First-principles data

Calculations on a (001)-oriented SrCo$_{2}$Ge$_{2}$ surface [I4/mmm] with r²SCAN+rVV10 yield a surface formation energy of 1.2 J/m2.
With an optimally tuned hybrid, we obtain for wurtzite AlN a calculated electronic band gap of 6.5 eV. In the lab, it shows a band gap of 6.2 eV (2H, 300 K).
With DFT-r2SCAN, we obtain for a (110)-oriented ZrOs surface [Pm$\bar{3}$m] a vacuum work function of 4.3 eV.